We ran transition-state theory on r2SCAN+rVV10 (no better than guessing on published processes) on the initial uptake of HfCl4 after the inhibitor butylphosphonic acid (100 Pa; a layer with a one-molecule gap in each cell wherever it stays) on TiN(100) (bare) versus OH-terminated a-SiO₂ at 4.1 per nm² (partial pressure of the precursor: 10 Pa) (remark: this method missed its lab check on sticking probabilities; first steps on ideal surfaces, not a film's selectivity; one patch of a glass that a learned potential made; the slab has a lower form; this approach missed its lab check on selectivity; uptake on SiO2 may be too high; uptake on TiN(100) is rough) and found that its log10 of the uptake rate on TiN(100) over that on SiO2 (150 °C) is -19.9, its log10 of the uptake rate on TiN(100) over that on SiO2 (250 °C) is -17.1 and its log10 of the uptake rate on TiN(100) over that on SiO2 (350 °C) is -15.1.